{"formula": "V_O in a-In-Ta-O (In:Ta = 5:1)", "xc": "r²SCAN", "remark": "a learned potential made the glass; not checked against measurements; the RPA puts such levels lower in energy; single trapped electrons weren't searched, and may be lower in hybrids; at some sites another trap is over 1 eV lower", "site-to-site standard deviation of the ε(+2/0) charge-transition level, both charge states at the same site [eV]": 0.33}
{"formula": "O vacancy near the SiO2/Si0.75Ge0.25(110) interface, with Si0.75Ge0.25 strained to Si", "case": "5.1 Å into the amorphous SiO2 from interface 1, at a site bonded to 2 Si", "xc": "HSE", "remark": "one site in one model; one charge is only metastable; its rebonding leaves an atom further out short of a bond; the defect moves or rebonds away from this site; not converged with the cell's size; this method missed its lab check; includes rebonding", "mass-weighted atomic displacement on charge capture or emission, ΔQ (+2/0) [amu^½ Å]": 13.3}
{"formula": "Ga2O3 in the amorphous phase", "case": "Ga atom (bonded to 6 O; 3.47 Å from the defect) at interstitial H (charge -1; as H on metal; nearest metals Ga at 1.6 Å, Ga at 1.9 Å, Ga at 2.9 Å, Ga at 3.0 Å and Ga at 3.4 Å)", "xc": "HSE06 on r2SCAN geometries", "remark": "such values missed their lab check; a learned potential made the glass; usually not the lowest form at this charge; includes a lasting rearrangement of the glass", "⁷¹Ga quadrupolar coupling constant C_Q [MHz]": -19.0}
{"formula": "In-Zn-O in the amorphous phase (In:Zn at. ratio 1:5)", "case": "O atom (bonded to 4 Zn; 3.88 Å from the defect) at interstitial H (charge -1; as a hydroxyl; nearest metals Zn at 2.4 Å, Zn at 2.4 Å, In at 2.6 Å, Zn at 2.7 Å and In at 2.9 Å)", "xc": "r²SCAN", "remark": "not checked against measurements; a learned potential made the glass; it may ionize in a larger cell; metals trap two of the electrons, and in HSE06 such forms are almost never as stable as charge +1; without the cell's charged background, about 0.2 eV higher per unit of positive charge; with the core hole its sign may differ", "ΔE_B(O 1s, initial state) with respect to the pristine-film O average [eV]": 0.38, "O 1s binding energy shift without final-state effects, relative to the same atom in the absence of the defect [eV]": -0.06}
{"formula": "bare Ru(0001)", "case": "O atom (bonded to H and C, and to Ru of the surface; donating an H bond to O) of intact adsorbed 2,2,6,6-tetramethyl-3,5-heptanedione (enol), coverage 0.63 per nm²", "xc": "r2SCAN ΔSCF on r2SCAN+rVV10 geometries", "remark": "not checked against measurements", "core-level O 1s binding-energy shift (relative to O bonded to H and C in gaseous Hthd, after adding the adsorbate-free surface's work function) [eV]": -1.28, "initial-state part of the O 1s shift (relative to O bonded to H and C in gaseous Hthd, after adding the adsorbate-free surface's work function) [eV]": 1.43, "final-state (screening) part of the O 1s shift (relative to O bonded to H and C in gaseous Hthd, after adding the adsorbate-free surface's work function) [eV]": -2.71}
{"formula": "In-Ga-O in the amorphous phase (In:Ga at. ratio 1:2)", "case": "O atom (bonded to 3 Ga; 2.99 Å from the defect) at an O vacancy (charge 0; the missing O was bonded to 1 In and 2 Ga; nearest metals Ga at 1.7 Å, In at 1.8 Å, Ga at 2.4 Å, Ga at 3.4 Å and Ga at 3.4 Å)", "xc": "r²SCAN", "remark": "not checked against measurements; a learned potential made the glass; it may ionize in a larger cell; with the core hole its sign may differ", "ΔE_B(O 1s, initial state) with respect to the pristine-film O average [eV]": -0.32, "O 1s binding energy shift without final-state effects, relative to the same atom in the absence of the defect [eV]": -0.33}
{"formula": "a-In–Ga–Zn–O with cation ratio In:Ga:Zn = 2:3:1", "case": "In atom (bonded to 6 O at 2.14 to 2.45 Å), defect-free, quenched sample 8", "xc": "LAK on r2SCAN geometries", "remark": "such values missed their lab check, which had only other elements; a learned potential made the glass", "indium-115 quadrupolar coupling C_Q [MHz]": 206}
{"formula": "short-circuited capacitor of tetragonal P4mm BaTiO3 (001) between a SrO-terminated SrRuO3(001) bottom electrode and a SrO-terminated SrVO3(001) top electrode", "case": "17 cation planes thick, ending in TiO2, cubic perovskite SrRuO3 and cubic perovskite SrVO3 strained to fit the film, abrupt single-domain model, polarized away from the top interface, reached by spontaneous reversal from the opposite polarity", "xc": "PBEsol on r2SCAN+rVV10 geometries", "remark": "not checked against measurements; sensitive to spin; a band edge is near the Fermi level in r2SCAN+rVV10, so carriers may spill into the film", "electric field in the film perpendicular to the interfaces (positive in the polarisation direction) [MV/cm]": -1.1}
{"formula": "V_O in a-In-Al-O (In:Al = 2:1)", "case": "mean over sites", "xc": "HSE", "remark": "a learned potential made the glass; probably too shallow; leaves out levels buried in the valence band, so may be too shallow; some of its traps are shallow in r2SCAN, and may ionise in a larger cell", "filled Kohn-Sham defect level relative to the conduction band minimum, charge 0 [eV]": -1.06}
{"formula": "SiH2I2 on clean Ni(111)", "case": "coverage 1.20 per nm², intact", "xc": "r2SCAN+rVV10", "remark": "at best metastable, as a reacted form is lower in r2SCAN+rVV10", "d_min(I_ads-Ni_surf) [Å]": 2.64, "largest-magnitude change in I-Si bond length on adsorption (signed) [Å]": 0.115, "largest-magnitude change in Si-H bond length on adsorption (signed) [Å]": 0.012}
{"formula": "N dangling bond (backed by three Ga) with added OH near the interface of Al2O3 on GaN(0001)", "case": "1.3 Å into the GaN from interface 2, the N face, (000-1), of GaN against Al2O3", "xc": "r²SCAN", "remark": "one site in one model; the site was built around H, so may be tight; a lower structure may be missing; its depth differs with its charge; not checked against measurements", "ΔE_pass vs. O2 and H2 molecules, Fermi level at the GaN midgap (exothermic < 0) [eV]": -1.32, "passivation reaction energy (negative if exothermic) from H2O, releasing 1/2 H2, Fermi level at mid-gap of GaN [eV]": 1.17}
{"formula": "α-cristobalite SiO2(101) with 4.9 single silanols per nm²", "case": "reaction O-AlH2(NMe3)* + NH3 → O-AlH(NH2)(NMe3)* + H2 (co-reactant's ligand exchange; following O-H* + AlH3(NMe3) → O-AlH2(NMe3)* + H2; the grafted Al is bonded to one O of the surface), 1.63 nm² cell", "xc": "transition-state theory on HSE06-D3(BJ)//r2SCAN+rVV10", "remark": "r2SCAN+rVV10 missed its lab check on barriers; a barrierless path may exist", "log10 of the number of barrier crossings per second per free site from the gas at 1 Torr and 100 °C": 2.6, "log10 of the number of barrier crossings per second per free site from the gas at 1 Torr and 200 °C": 2.3, "log10 of the number of barrier crossings per second per free site from the gas at 1 Torr and 300 °C": 2.1, "log10 of the number of barrier crossings per second per free site from the gas at 1 Torr and 400 °C": 2.0, "base-10 logarithm of the forward reaction rate constant (s⁻¹) from the adsorbed complex at 100 °C": 6.1, "base-10 logarithm of the forward reaction rate constant (s⁻¹) from the adsorbed complex at 200 °C": 7.3}
{"formula": "reaction Ir(Me-amd)(CO)2* → Ir(CO)2* + Me-amd* on Ir(111) precovered with 11.2 Al per nm²", "case": "1.61 nm² cell, Me-amd: N,N'-dimethylacetamidinate", "xc": "harmonic transition-state theory on RPBE//rev-vdW-DF2", "remark": "the surface itself rearranges; the search may have missed a lower arrangement of the layer; may be too fast, as any rise to the separated fragments isn't counted", "common logarithm of the reaction probability per molecule striking the surface from the gas at 300 °C": 0.0}
{"formula": "gas-phase addition WOF4 + SiCl(CH3)3 → W(Si(CH3)3(O))ClF4", "xc": "ωB97X-D3(BJ)", "S(products) − S(reactants) at 298 K and 1 bar [J/(mol K)]": -154.9, "ZPE contribution to the enthalpy of reaction [kJ/mol]": 3.8}
{"formula": "Hf0.5Zr0.5O2, tetragonal, S.G. P42/nmc, cation sites 3.12% Al and 3.12% P", "case": "stress-free, one quasi-random Hf15Zr15AlPO64 cell", "xc": "r2SCAN+rVV10", "remark": "the tetragonal cell is distorted, and is tetragonal only on average", "mean Bader charge on Al atoms [e]": 2.59, "mean Bader charge on Hf atoms [e]": 2.74, "mean Bader charge on Zr atoms [e]": 2.70, "mean Bader charge on P atoms [e]": 3.87, "mean Bader charge on O atoms [e]": -1.37}
{"formula": "wurtzite aluminum nitride", "sg": "No. 186", "case": "Ge-Ti pair (Ge_Al–Ti_Al), in its lowest form at each charge", "xc": "DD-r2SCAN", "remark": "the pair may not be bound; not checked against measurements", "lowest principal value of the force dipole tensor at defect charge q = +2, Fermi level at the top of the valence band (positive when it dilates the crystal) [eV]": -1.3, "intermediate principal value of the elastic dipole tensor (positive = expansive) for charge state +2, Fermi level at the VBM [eV]": -0.3, "largest principal value of the elastic dipole tensor in charge state +2 with the Fermi level at the VBM (positive for lattice expansion) [eV]": 14.8}
{"formula": "amorphous Ta2O5", "case": "reaction Ta-O + HBr → Ta-Br + H-O of one molecule with one Ta-O bond, at one 1.9 Å bond picked for a low transition state and for a low product, with the attacked Ta bonded to 5 O, and the leaving O to 2 Ta at an angle of 147° to the bond, with the molecule beside it, before it reacts", "xc": "r2SCAN+rVV10", "remark": "a learned potential made the glass", "leaving-group distance d(Ta–O_lg) at the attacked Ta [Å]": 1.90, "internuclear distance r between the attacked tantalum and the bromine of the attacking molecule [Å]": 3.07, "d(Br_molecule–H_transferred) [Å]": 1.43, "separation between the departing oxygen and the hydrogen being transferred [Å]": 2.76}
{"formula": "orthorhombic ZrO2 (Pbcn, nonpolar) doped with 6.25 cation% Y and 3.12 anion% Cl", "case": "stress-free, one quasi-random Zr30Y2O62Cl2 cell", "xc": "r2SCAN+rVV10", "effective coordination number of Y": 5.7, "mean bond length around Y [Å]": 2.241, "effective coordination number of Zr": 5.6, "mean bond length around Zr [Å]": 2.097, "effective coordination number of O": 2.9, "mean bond length around O [Å]": 2.103}
{"formula": "cubic indium(III) oxide", "case": "Hf-O pair (Hf_In–O_i), charge 0, spin 1/2, on the In site with 6 O at a mean 2.19 Å, about C1 symmetry, nucleus: In with 6 O at 2.13 to 2.27 Å, 3.11 Å from the atom with the most spin", "xc": "DD-PBE0 on HSE06 geometries", "remark": "this charge is never the stable one", "e²Qq/h of ¹¹⁵In [MHz]": 170, "net unpaired spin inside the atomic Voronoi polyhedron [electrons]": -0.003}
{"formula": "Hf atom inserted into amorphous Pd80Si20", "case": "relaxed from the largest voids, mean over sites", "xc": "r²SCAN", "remark": "a learned potential made the glass", "Bader charge of Hf at the transition state of the easiest hop [e]": 1.83, "volume enclosed by the zero-flux surfaces around Hf at the lowest-barrier hop's saddle point [Å^3]": 12.3, "Hf magnetic moment at the saddle point of the easiest hop [μ_B]": 0, "nearest-neighbor distance of Hf at the saddle point of the lowest-barrier hop [Å]": 2.52}
{"formula": "bare Si0.5Ge0.5(100), with buckled dimers (p(2×2))", "case": "C atom (in CH3; bonded to 3 H, and to Si of the surface) of reacted GaMe3 (split into C2H6Ga (on Ge) and CH3 (on Si)), coverage 0.82 per nm²", "xc": "PBEsol ΔSCF on r2SCAN+rVV10 geometries", "remark": "its lab check passed, but had no case like this; one random arrangement of the alloy; other products may be lower", "C 1s core-level binding energy (CLBE, from the surface's pre-adsorption vacuum level, aligned to one measured peak) [eV]": 288.80}
{"formula": "hydroxylated hexagonal La2O3(0001), with 10.0 OH per nm²", "case": "C atom (in CH3Al; bonded to 3 H and Al) of the adsorbed product of the step O-H* + O-AlMe2* → (O)2AlMe* + CH4 (earlier: AlMe3 monomer binds at O-H and loses Me as CH4), coverage 0.83 per nm²", "xc": "PBEsol ΔSCF on r2SCAN+rVV10 geometries", "remark": "its lab check passed, but had no case like this; one of several forms of this termination; the surface is metastable, as it has a lower form; the product may have lower forms; a little less sure, as it converged slowly", "C 1s core-level binding energy (CLBE, from the surface's pre-adsorption vacuum level, aligned to one measured peak) [eV]": 287.35}
{"formula": "a-In–Ga–Zn–O with cation ratio In:Ga:Zn = 2:1:3", "case": "O atom (neighbours Zn at 1.93 Å (which has 4 O), Zn at 2.01 Å (3 O), Ga at 2.02 Å (4 O), Zn at 2.02 Å (4 O); 2.64 Å from the defect) at an O vacancy (charge 0; the missing O was bonded to 2 In, 1 Ga and 1 Zn; nearest metals In at 1.7 Å, Zn at 1.9 Å, Ga at 2.1 Å, In at 2.7 Å and Zn at 3.7 Å)", "xc": "r2SCAN with a full core hole", "remark": "such values missed their lab check; a learned potential made the glass", "ΔE_onset (O K-edge XAS, relative to the same atom without the defect) [eV]": -0.49, "defect-induced shift of the same atom's O K-edge absorption centroid [eV]": 0.03}
{"formula": "amorphous InGaZnO4 with 6.9 OH per nm²", "case": "band of the O-H stretch of OH bonded to Ga (one mode per cell) at the reacting site before the step O-H* + O-ZnEt* → (O)2Zn* + C2H6 (earlier: ZnEt2 binds at O-H and loses Et as C2H6), 1.2 nm² cell", "xc": "GGA-PBEsol", "remark": "not checked against measurements; one small patch, and a learned potential made the glass", "infrared band strength per cell for out-of-plane polarisation [km/mol]": 8.6}
{"formula": "MoOCl4* → MoOCl3* + Cl* on Mo(321) already carrying 7.2 × 10¹⁴ CO/cm²", "case": "1.11 nm² cell", "xc": "optB88-vdW//rev-vdW-DF2", "remark": "the same calculation in rev-vdW-DF2 missed its lab check on clean surfaces' barriers; the layer rearranges into a higher form than its reference, and a lower one may exist; it may split as it lands", "barrier height from the adsorbed reactant to the transition state [eV]": 0.38}
{"formula": "In-Zn-O in the amorphous phase (In:Zn at. ratio 2:1)", "case": "O atom (neighbours Zn at 1.97 Å (which has 4 O), Zn at 1.97 Å (4 O), In at 2.17 Å (6 O), In at 2.30 Å (6 O)), defect-free, quenched sample 2, 1 eV broadening, energy scale calibrated to ZnO's measured peak", "xc": "r2SCAN with a full core hole", "remark": "not checked against measurements; a learned potential made the glass", "O K-edge XANES peak height (absolute cross section, peak 1 of 3) [Mb]": 1.34, "peak absorption cross section at the oxygen K edge (2nd peak out of 3) [Mb]": 0.69, "O K-edge XANES intensity at the top of peak 3 of 3 (as a cross section) [Mb]": 0.42}
{"formula": "carbon-doped oxide (SiCOH) with one CH3 per Si (amorphous Si22C22O33H66 model)", "case": "reaction Si-O + CH3OH → Si-OCH3 + H-O of one molecule with one Si-O bond, at one 1.63 Å bond picked as typical, with the attacked Si bonded to 3 O and 1 C, and the leaving O to 2 Si at an angle of 130° to the bond", "xc": "rev-vdW-DF2 on r2SCAN+rVV10 geometries", "remark": "not checked against measurements; the glass is a bond-switching model", "reactant complex energy with respect to the isolated molecule and the empty glass [eV]": -0.38}
{"formula": "gaseous Ru(O2CH)", "case": "name: (formato)ruthenium", "xc": "binary-encounter-Bethe (BEB) theory on G0W0 levels//ωB97X-D3(BJ)", "remark": "not checked against measurements", "⟨σ_ion v⟩ for Maxwellian electrons at kT_e = 2 eV [m³/s]": 6.6e-16, "⟨σ_ion v⟩ for Maxwellian electrons at kT_e = 3 eV [m³/s]": 4.2e-15, "⟨σ_ion v⟩ for Maxwellian electrons at kT_e = 5 eV [m³/s]": 2.2e-14, "⟨σ_ion v⟩ for Maxwellian electrons at kT_e = 10 eV [m³/s]": 9.7e-14}
{"formula": "dissociation of adsorbed CH3N(CH3)CH2C(CH3)O into CH3CCH2N(CH3)CH3* and O* on Al-terminated Ni2Al3(10-11)", "xc": "harmonic transition-state theory on rev-vdW-DF2", "remark": "this method missed its lab check on barriers; the barrier may be far too high, as the path may not begin at the reactant's lowest pose", "decadic logarithm of the forward rate coefficient in s⁻¹ at 200 °C": 3.7, "decadic logarithm of the forward rate coefficient in s⁻¹ at 300 °C": 5.4, "decadic logarithm of the forward rate coefficient in s⁻¹ at 400 °C": 6.6, "log10 of the reverse rate coefficient in s⁻¹ per surface site at 300 °C, for unit coverages of the reacting species": -7.4, "common logarithm of the reaction probability per molecule striking the surface from the gas at 300 °C": 0.0}
{"formula": "gas-phase dissociative ionization e⁻ + LaCp2(SiH3) → LaCp(SiH3) + Cp⁺ + 2 e⁻", "xc": "PBE0-D3(BJ)//ωB97X-D3(BJ)", "remark": "not checked against measurements", "0 K thermochemical threshold energy [eV]": 12.56}
{"formula": "diamond cubic silicon", "sg": "No. 227", "case": "complex formed by a substitutional Au impurity and interstitial vanadium, charge 0, spin 1, about C3v symmetry, nucleus: Si with 4 Si at 2.33 to 2.36 Å, 4.79 Å from the atom with the most spin, mean of 3 alike", "xc": "r2SCAN on HSE06 geometries", "net unpaired spin inside the atomic Voronoi polyhedron [electrons]": 0.005}
{"formula": "amorphous In-Ga-Zn oxide (In:Ga:Zn = 4:2:3)", "case": "O atom (bonded to 2 In and 2 Zn; 3.19 Å from the defect) at an O vacancy holding one H (charge -1; as H on metal; the missing O was bonded to 2 In and 1 Ga; nearest metals In at 1.8 Å, In at 1.8 Å, Ga at 2.1 Å, In at 3.1 Å and Ga at 3.2 Å)", "xc": "HSE06 on r2SCAN geometries", "remark": "such values missed their lab check; a learned potential made the glass; it may ionize in a larger cell; metals trap two of the electrons, and in HSE06 such forms are almost never as stable as charge +1", "C_Q (e²qQ/h) of ¹⁷O [MHz]": -4.60}